Calculated properties

r²SCAN predicts that low-density amorphous InGaZnO$_{4}$ (mass density 5.53 g/cm³) containing an H_i defect (sample #5 (168 atoms), Fermi level at the CBM, relative to ½H$_{2}$) (remark: a learned potential made the glass; not checked against measurements) has a min. E$_{f}$ over sites (charge state +1) of -1.39 eV and a formation energy at the most stable site in charge state -1 (hydride only at charge -1) of 0.25 eV.
HISS predicts that H interstitial in amorphous In-Zn-O (In:Zn = 2:1) (sample #3 (168 atoms), Fermi level at the CBM, relative to ½H$_{2}$) (remark: a learned potential made the glass; not checked against measurements) has a min. E$_{f}$ over sites (charge state +1) of -1.70 eV, a formation energy at the most stable site in charge state -1 (hydride only at charge -1) of 0.58 eV and a lowest formation energy over all sites for a hydroxyl next to two trapped electrons at charge -1 of -0.57 eV.
HSE06 (relaxed in HSE06) predicts that interstitial H in amorphous In-Zn oxide (In:Zn = 1:1) (162-atom sample no. 3, Fermi level at the conduction band minimum, against ½H2) (remark: a learned potential made the glass; not checked against measurements; includes a lasting rearrangement of the glass) has a lowest formation energy over all sites for a hydroxyl next to two trapped electrons at charge -1 of 0.71 eV.